Computed values

## aqueous [Nb(O2)3(H2O)2]⁻, roughly dodecahedral, singlet, ligand bound by 6 O; ligand, in any protonation state: peroxide
B3LYP-D4/C-PCM with 12 explicit outer waters results
mean Nb–O_ligand bond distance: 2.009 angstrom
d_avg(Nb–OH₂): 2.220 angstrom
number of H-bonds donated by the solute to the outer waters: 4
nHB accepted from outer-shell waters: 8